DFT results

Cs2TeBr (space group Cmcm) was studied in r²SCAN+rVV10, where its average volume per atom equals 51 Å3/atom. VFe3Ga (space group Cmcm) was studied in r²SCAN, where its mean V Bader volume equals 10.5 Å3, its mean Fe Bader volume equals 12.6 Å3 and its mean Ga Bader volume equals 13.7 Å3. MnTh2Se5 (space group C2/c) was studied in r²SCAN+rVV10 shifted to the HSE06 gap, where its long-wavelength refractive index equals 2.92, its ε_inf equals 8.54, its 589 nm refractive index equals 3.24, its long-wavelength birefringence equals 0.079, its birefringence value (Δn) at λ = 589 nm equals 0.120 and its direct absorption onset at α = 1 μm⁻¹ equals 2.43 eV. Within r²SCAN, MnPd5Sn3 (space group P63/mcm) is found to have a density of states at the Fermi energy including spin-orbit interaction of 0.30 per eV per atom. C12H8CoN4 (space group C2/c) was studied in r²SCAN+rVV10, where its Pugh ratio (K/G) equals 1.75, its longitudinal sound velocity vL equals 4.61 km/s, its vt equals 2.62 km/s, its Debye velocity equals 2.91 km/s, its TD equals 399 K and its κ_min equals 1.2 W m-1 K-1. Sb4S3 (space group R-3m) was studied in r²SCAN+rVV10, where its ⟨q_Bader⟩(Sb) equals 0.63 e and its ⟨q_Bader⟩(S) equals -0.84 e. Within r²SCAN, Ni8RhS8 (space group Fm-3m) is found to have a shear modulus of 51.6 GPa, an E-modulus of 136 GPa, a Poisson's ratio of 0.32, a density ρ of 5.51 g/cm3, a bulk modulus B of 125 GPa and an A^U of 0.02. Within r²SCAN+rVV10 shifted to the HSE06 gap, PbS (space group Pnma) is found to have a long-wavelength refractive index of 3.35, an ε_inf of 11.2, a 589 nm refractive index of 4.24, a long-wavelength birefringence of 0.270, a birefringence value (Δn) at λ = 589 nm of 0.621 and a direct absorption onset at α = 1 μm⁻¹ of 1.83 eV. Measurements on PbS (Fm-3m) find a refractive index of 3.9 (at 589 nm). Measurements on PbS (NaCl type, Fm-3m) find an electronic permittivity of 18.4 (77 K). LaAu(CO3)2 (space group C2/c) was studied in r²SCAN, where its bulk modulus B equals 66.8 GPa. Mn3FeTe6 (space group R3) was studied in r²SCAN, where its Te 5p orbital occupancy per atom equals 4.6 and its normalized first moment of the occupied Te 5p projected density of states about EF equals -2.85 eV. Within r²SCAN+U+rVV10, C2H14F2Fe2N2O10S2 (space group P-1) is found to have a bulk modulus B of 40 GPa. Within r²SCAN, TiPd2Au (space group P4/mmm) is found to have a real part ε1 of the complex permittivity for 633 nm light of 13 and an ε2 at 633 nm of 30. Within r²SCAN, Fe4ZnAl (space group Cmcm) is found to have an Al quadrupolar coupling constant CQ (absolute value) of 3.70 MHz and a max. NQR freq. (Al) of 1.06 MHz. ordered SrPt3Ge0.5Si0.5 (space group C2/m) was studied in r²SCAN, where its Si 3p orbital occupancy per atom equals 2.9 and its normalized first moment of the occupied Si 3p projected density of states about EF equals -4.31 eV. BaMg5Ag2 (space group Immm) was studied in r²SCAN, where its barium 5d density of states at the Fermi energy per eV per barium atom equals 1.44 and its silver 4d density of states at the Fermi energy per eV per silver atom equals 0.028. NiScAlO4 (space group Imma) was studied in r²SCAN+U, where its mean local plus induced spin moment per Ni atom equals 2 μ_B. Within r²SCAN shifted to the HSE06 gap+SOC, Cs2CaCdBi2 (space group P-4m2) is found to have a long-wavelength refractive index of 3.21, an ε_inf of 10.3, a 589 nm refractive index of 3.31, a long-wavelength birefringence of 0.332, a birefringence value (Δn) at λ = 589 nm of 0.094 and a direct absorption onset at α = 1 μm⁻¹ of 0.56 eV. YFe2GeC (space group Cmcm) was studied in r²SCAN, where its electric field gradient Vzz at Y equals 5.64 ×10²¹ V/m², its (Vxx − Vyy)/Vzz at the Y site equals 0.09, its electric field gradient Vzz at Fe equals -3.60 ×10²¹ V/m², its (Vxx − Vyy)/Vzz at the Fe site equals 0.75, its electric field gradient Vzz at Ge equals 4.70 ×10²¹ V/m² and its (Vxx − Vyy)/Vzz at the Ge site equals 0.85. Na2MgMnO4 (space group P2/m) was studied in HSE, where its maximum magnitude of the atomic-sphere moment μ(Mn) equals 2.70 μ_B. Within r²SCAN+U, Ba2NiMnClF7 (space group P21/m) is found to have a density of states effective mass for electrons of 7.0 m₀, a conduction band effective density of states Nc at room temperature of 4.6e+20 cm⁻³, a splitting between the lowest CB and the next like-spin CB of 0.00 eV, an absolute energy difference between the majority- and minority-spin conduction band edges of 1.19 eV, a mh* of 11 m₀ and a mh* (DOS) of 9.6 m₀. Within HSE, TlV3O6(SeO3)2 (space group P63) is found to have a theoretical minimum direct band gap of 4.05 eV, a theoretical electronic band gap Eg with SOC included of 3.97 eV and a theoretical spin-orbit-corrected direct band-gap energy of 4.05 eV. La3SbSe2 (space group Immm) was studied in r²SCAN+rVV10, where its theoretical band gap Eg equals 0.0 eV. Fe3Pd12Ag (space group P4/mmm) was studied in r²SCAN, where its D(EF) equals 0.68 per eV per atom. Within r²SCAN, ordered ZrFeIrGa0.5Al0.5 (space group P-4m2) is found to have a stiffness coefficient c11 of 276 GPa, a stiffness coefficient c12 of 90.7 GPa, a stiffness coefficient c13 of 144 GPa, a stiffness coefficient c33 of 233 GPa, a stiffness coefficient c44 of 86.6 GPa and a stiffness coefficient c66 of 30.2 GPa. La3PtN (space group Pnma) was studied in r²SCAN, where its La 5d orbital occupancy per atom equals 1.9, its normalized first moment of the occupied La 5d projected density of states about EF equals -2.10 eV, its La 4f orbital occupancy per atom equals 0.2, its normalized first moment of the occupied La 4f projected density of states about EF equals -2.26 eV, its Pt 5d orbital occupancy per atom equals 8.8 and its normalized first moment of the occupied Pt 5d projected density of states about EF equals -3.44 eV. Sc2CoCuC (space group P4/mmm) was studied in r²SCAN (remark: metallic, and in good metals electrons carry most of the heat), where its Pugh ratio (K/G) equals 1.71, its longitudinal sound velocity vL equals 6.67 km/s, its vt equals 3.82 km/s, its Debye velocity equals 4.24 km/s, its TD equals 516 K and its κ_min equals 1.3 W m-1 K-1. La2TiIr4Ge3 (space group P-4m2) was studied in r²SCAN (remark: metallic, and in good metals electrons carry most of the heat), where its Pugh ratio (K/G) equals 2.86, its longitudinal sound velocity vL equals 4.49 km/s, its vt equals 2.19 km/s, its Debye velocity equals 2.46 km/s, its TD equals 275 K and its κ_min equals 0.70 W m-1 K-1. Cu2FeInS4 (space group I-42m) was studied in r²SCAN, where its energy above the convex hull equals 21 meV/atom, its cohesive energy of the solid equals 3.90 eV per atom and its density ρ equals 4.50 g/cm3. C6H4N4S (space group Pbcn) was studied in r²SCAN+rVV10, where its electric field gradient Vzz at S equals 18.9 ×10²¹ V/m², its (Vxx − Vyy)/Vzz at the S site equals 0.92, its S quadrupolar coupling constant CQ (absolute value) equals 31.7 MHz and its max. NQR freq. (S) equals 18.0 MHz. KBa2PaO5 (space group Immm) was studied in r²SCAN shifted to the HSE06 gap+SOC, where its direct absorption onset at α = 1 μm⁻¹ equals 4.83 eV, its theoretical excess of the optical onset over the energy gap equals 0.77 eV, its direct absorption onset at α = 10 μm⁻¹ equals 5.77 eV, its α_direct at λ = 589 nm equals 0.00 per μm and its photovoltaic efficiency limit of a 0.5 μm film from direct optical transitions equals 0.0 %. Ag2AmBr8 (space group C2/m) was studied in r²SCAN+rVV10, where its in-plane conduction-band effective mass equals 9.8 m₀, its density of states effective mass for electrons equals 7.2 m₀, its conduction band effective density of states Nc at room temperature equals 4.9e+20 cm⁻³, its splitting between the lowest CB and the next like-spin CB equals 0.09 eV, its mh* equals 2.0 m₀ and its hole eff. mass (in-plane) equals 1.4 m₀. Sc2Mg3Ag2 (space group C2/m) was studied in r²SCAN, where its average volume per atom equals 22 Å3/atom.